Task: estimate the hybrid DFT (HSE06) result for polar o-ZrO2 co-doped on the cation sublattice with Y (6.25%) and Mo (3.12%) (fully relaxed, single Zr29Y2MoO64 SQS).
Answer: mean static dielectric constant at fixed strain 26.3, static dielectric tensor component ε_11 at fixed strain, with 1 along the long axis a 21.6, ε_22^S (static) 28.4 and static dielectric tensor component ε_33 at fixed strain, with 3 along the polar axis c 28.9